Calculated properties

NiPtCo2Fe2 (space group Amm2), (001) in-plane biaxial strain of +1%
functional: PBE
cell volume per atom: 12.2 Å³ per atom